The V$_\text{O}$–F$_\text{O}$ center in monoclinic ZrO$_2$ (space group P2$_1$/c) (charge 0, spin 1/2, on the O site with 4 Zr at a mean 2.21 Å and the O site with 3 Zr at a mean 2.09 Å, about C1 symmetry, nucleus: Zr with 6 O at 2.09 to 2.26 Å, 3.34 Å from the atom with the most spin) was studied in HSE06 hybrid DFT (remark: hardly checked against measurements for such a metal; the orbital term is left out, and may be large; the isotropic part lacks core polarization), where its ⁹¹Zr dipolar hyperfine term T (A∥ = a$_{iso}$ + 2T) equals -6.34 MHz.
Within r2SCAN meta-GGA, normal O site near the interface of an amorphous HfO$_2$ film on amorphous InGaZnO$_4$ (4.0 Å into the amorphous InGaZnO4 from interface 1, total charge +1, reaction: O-H → H on another O, sought towards the channel's middle) (remark: one path at one site in one model; may include a change elsewhere in the stack; the start is hardly a minimum; the reactants have a lower arrangement; the start differs between HSE06 and r2SCAN; not checked against measurements) is found to have a forward activation energy of 0.00 eV and a ΔE$_{rxn}$ of -0.70 eV.
Within r2SCAN meta-GGA, amorphous indium gallium zinc oxide (In:Ga:Zn = 1:4:1 in atomic ratio) with interstitial hydrogen (Δμ = 0 relative to ½H$_2$, E$_F$ = CBM, sample 2 with 174 atoms) (remark: a learned potential made the glass; the activation energy is too high, to judge by measurements) is found to have an E$_f$ + E$_m$ (lowest formation energy, long-range migration barrier), q = +1 of 0.67 eV.
Within ωB97M-V//ωB97X-D3(BJ), the gas-phase dissociation ZnCl(NMe2)⁻ → Zn(NMe2) + Cl⁻ (remark: not checked against measurements) is found to have a ΔE of dissociation at 0 K of 1.61 eV.
Within DFT-LDA, rutile TiO2 with 1 Zn for Ti and 2 interstitial H in 8 formula units (lowest arrangement found, stress-free, space group Cm, the ideal rutile cell's axes a ≤ b) (remark: not checked against measurements) is found to have a cell parameter a of 4.476 angstrom, a length of lattice vector b of 4.694 angstrom, a c of 2.934 angstrom, a formula unit volume V$_{fu}$ of 30.82 Å^3 and a largest cell-angle deviation Δθ$_{max}$ from 90° of 1.3 degrees.
Within r2SCAN meta-GGA, polar o-Hf$_{0.5}$Zr$_{0.5}$O$_2$ co-doped on the cation sublattice with La (6.25%) and Ta (6.25%) (mechanically free, single SQS configuration Hf$_{14}$Zr$_{14}$La$_2$Ta$_2$O$_{64}$, uniform polarization flip, spacer layers turn polar and polar layers turn into spacers) (remark: not checked against measurements) is found to have an energy of the polarization-reversed state with respect to the starting state, for a fixed dopant arrangement of -4.0 meV per formula unit and a ½ΔP on switching, c-axis component of 49.9 μC cm⁻².
The Zr$_\text{Ga}$ defect in wurtzite GaN (charge +1, atom: Ga with 4 N at 1.93 to 1.97 Å, 3.3 Å from the defect) was studied in r2SCAN ΔSCF (remark: such values missed their lab check, which had only other elements), where its Ga 2p core-level shift relative to the perfect crystal equals 0.45 eV, its Ga 2p initial-state CLS vs. defect-free bulk equals 0.48 eV and its final-state term of the Ga 2p CLS (referenced to the defect-free bulk) equals -0.03 eV.
the gas-phase dissociative electron attachment e⁻ + In(OEt)3 → In(OEt)2 + OEt⁻ was studied in PBE0-D3(BJ)//ωB97X-D3(BJ) (remark: not checked against measurements), where its thermochemical threshold at 0 K equals 1.21 eV.